MnCoS2 (R-3m, no. 166), (11-20) surface, film thickness 6.8 Å by GGA-PBEsol (remark: doubtful) => magnetic moment per atom 0.50 μ_B/atom
ScTaFeCo (P4mm, no. 99), (110) surface, film thickness 4.3 Å by SevenNet-l3i5 (machine-learned potential) => E_surf 1.39 J m-2
GaAlAsSb (R3m, no. 160), (11-20) surface, film thickness 8.3 Å by PET-OMat-S (machine-learned potential) => E_surf 0.51 J m-2
Cd2SeTe (R3m, no. 160), (11-20) surface, film thickness 4.5 Å by GGA-PBE => E_vac − E_CBM 3.67 eV
Mg4ZnO5 (R-3m), Ga substituting for Zn, 1 in 4 by GGA-PBE (remark: doubtful) => net magnetic moment of the simulation cell (spin only) 0.125 μB, maximum spin magnetic moment on a single atom 0.026 μB
Cd3S2Se (P3m1, no. 156) by GGA-PBE => cell parameter a 4.244 Å, unit-cell parameter c 10.41 Å, ρ 4.912 g/cc, avg. NN distance r_NN 2.579 Å, shortest interatomic distance d_min 2.558 Å
Ga5As4Sb (R3m, no. 160) by GGA-PBE => frequency of the lowest Γ-point optical mode (negative values denote imaginary frequencies) 36.15 1/cm
Al2PAs (R3m, no. 160), (11-20) surface, film thickness 5.9 Å by GGA-PBEsol => avg. NN distance r_NN 2.372 Å, separation of the film's two opposite outermost atomic planes 4.494 Å, shortest interatomic distance d_min 2.327 Å